First-principles data

Compound & Case & Method & Remark & Core-level C 1s binding energy (from the vacuum level of the adsorbate-free surface, calibrated to one measured line) [eV] \\
\hline
(101) face of alpha-cristobalite SiO$_{2}$ carrying 4.9 hydroxyls per square nanometre as single silanols & C atom (in C8H19HfN2; bonded to 2 H, N and C; one of 3 alike) of the adsorbed product of the step O-Hf(NEt2)3* → O-Hf(NEt2)(NEtCHMe)* + HNEt2 (earlier: Hf(NEt2)4 binds at O-H and loses NEt2 as HNEt2), coverage 0.61 per nm² & PBEsol ΔSCF on r2SCAN+rVV10 geometries & its lab check passed, but had no case like this; the product may have lower forms & 290.62 \\